Simulation summary

Co(iPr-dad)2 adsorbed on Si-terminated CoSi2(111) precovered with 6.1 Co per nm², 1.49 nm² cell, iPr-dad: 1,4-diisopropyl-1,4-diazabutadiene by RPBE//rev-vdW-DF2 (remark: the same calculation in rev-vdW-DF2 missed its lab check on clean surfaces; it binds differently on the clean surface) => change in adsorption energy relative to the clean surface (positive = weaker binding) -0.21 eV
I(ads) on Ru(0001) with 1.9 C5H4Et(ads) per nm² already present, supercell area of 1.59 nm² by r²SCAN+rVV10//rev-vdW-DF2 (remark: the same calculation in rev-vdW-DF2 missed its lab check on clean surfaces; the clean surface's cell may differ in width) => change in adsorption energy relative to the clean surface (positive = weaker binding) 0.12 eV
Ni(CO)4 adsorbed on Si-terminated NiSi2(111) precovered with 15.6 Ni per nm², 1.15 nm² cell by RPBE//rev-vdW-DF2 (remark: the same calculation in rev-vdW-DF2 missed its lab check on clean surfaces; an adsorbed state may be short-lived; it may split as it lands; it binds differently on the clean surface) => change in adsorption energy relative to the clean surface (positive = weaker binding) -0.12 eV
HCHO adsorbed on Ir(111) precovered with 1.9 (Cp) per nm², 1.61 nm² cell by rev-vdW-DF2 (remark: this method missed its lab check on clean surfaces; an adsorbed state may be short-lived; the layer has a lower arrangement that the search missed; the clean surface's cell may differ in width) => change in adsorption energy relative to the clean surface (positive = weaker binding) 0.04 eV
CH3O/Mo(110) with 2.3 acac nm⁻² preadsorbed, 1.75 nm² cell, acac: acetylacetonate by r²SCAN+rVV10//rev-vdW-DF2 (remark: the same calculation in rev-vdW-DF2 missed its lab check on clean surfaces; the layer has a lower arrangement that the search missed; the clean surface's cell may differ in width) => change in adsorption energy relative to the clean surface (positive = weaker binding) 0.09 eV
CH2 coadsorbed with EtCp on Rh(111) (EtCp preadsorbed at 1.9 nm⁻²), supercell area of 1.57 nm² by optB88-vdW//rev-vdW-DF2 (remark: the same calculation in rev-vdW-DF2 missed its lab check on clean surfaces; the clean surface's cell may differ in width) => change in adsorption energy relative to the clean surface (positive = weaker binding) 0.18 eV
AlCl3/Al3Sc(111) (Al/Sc termination, Cp precoverage 3.0 nm⁻²), supercell area of 2.03 nm² by optB88-vdW//rev-vdW-DF2 (remark: the same calculation in rev-vdW-DF2 missed its lab check on clean surfaces; the surface itself rearranges; may include a further rebuilding of the surface; the clean surface's cell may differ in width) => change in adsorption energy relative to the clean surface (positive = weaker binding) 0.26 eV
SiH2Cl2 adsorbed on (111)-oriented, Ni/Si-terminated NiSi after predeposition of 7.8 Ni atoms per nm², supercell area of 1.16 nm² by rev-vdW-DF2 (remark: this method missed its lab check on clean surfaces; a pose with a barely broken bond is lower; an adsorbed state may be short-lived; it may split as it lands; it binds differently on the clean surface) => change in adsorption energy relative to the clean surface (positive = weaker binding) -1.41 eV
NiCp(NO) adsorbed on Ni-terminated δ-Ni2Si(100) (axes b < a < c) precovered with 4.8 I per nm², supercell area of 1.05 nm² by optB88-vdW//rev-vdW-DF2 (remark: the same calculation in rev-vdW-DF2 missed its lab check on clean surfaces; an adsorbate's ring lies on the surface, and has nearly left its metal; it binds differently on the clean surface) => change in adsorption energy relative to the clean surface (positive = weaker binding) 1.37 eV
AlI3 adsorbed on Al/Ir-terminated IrAl(110) precovered with 2.9 CH2CHCH2 per nm², 1.02 nm² cell by rev-vdW-DF2 (remark: this method missed its lab check on clean surfaces; it may split as it lands) => change in adsorption energy relative to the clean surface (positive = weaker binding) 0.69 eV
Rh(CH2CHCH2)(CO) adsorbed on Si-terminated MnP-type RhSi(011) (axes b < a < c) precovered with 15.2 Si per nm², 1.58 nm² cell by optB88-vdW//rev-vdW-DF2 (remark: the same calculation in rev-vdW-DF2 missed its lab check on clean surfaces; the clean surface was searched harder than the layer) => change in adsorption energy relative to the clean surface (positive = weaker binding) 0.42 eV
PtCl2(CO)2 adsorbed on Si-terminated PtSi(011) (axes b < a < c) precovered with 3.8 N(CH3)2 per nm², supercell area of 1.58 nm² by RPBE//rev-vdW-DF2 (remark: the same calculation in rev-vdW-DF2 missed its lab check on clean surfaces; an adsorbed state may be short-lived; it may split as it lands; a pose with a barely broken bond is lower; it binds differently on the clean surface) => change in adsorption energy relative to the clean surface (positive = weaker binding) 1.29 eV